rhombohedral Zn<sub>15</sub>Cu<sub>2</sub>Hf<sub>2</sub> [#166]; r2SCAN; CIELAB lightness L* 78; CIELAB a* 1; b* value 1; chroma in the CIE L*a*b* colour space 2
monoclinic Zr<sub>8</sub>O<sub>3</sub>N [#12]; r2SCAN; CIELAB lightness L* 76; CIELAB a* 0.00; b* value 5; chroma in the CIE L*a*b* colour space 5
cubic TlCe<sub>3</sub> [#221]; r2SCAN; CIELAB lightness L* 83; CIELAB a* 1; b* value 6; chroma in the CIE L*a*b* colour space 6
YScNiRu [P4mm]; r2SCAN; CIELAB lightness L* 73; CIELAB a* 4; b* value 4; chroma in the CIE L*a*b* colour space 6
tetragonal Sn<sub>2</sub>RhMgLa [#129]; r2SCAN; CIELAB lightness L* 77; CIELAB a* 2; b* value 6; chroma in the CIE L*a*b* colour space 6
Sc2PdZn [P4/mmm]; r2SCAN; CIELAB lightness L* 71; CIELAB a* 9; b* value 8; chroma in the CIE L*a*b* colour space 12
orthorhombic Pd<sub>3</sub>Ba<sub>2</sub>P [#25]; r2SCAN; CIELAB lightness L* 73; CIELAB a* -2; b* value 3; chroma in the CIE L*a*b* colour space 3
Ti2RhGe2 [C2/m]; r2SCAN; CIELAB lightness L* 77; CIELAB a* 0.00; b* value 4; chroma in the CIE L*a*b* colour space 4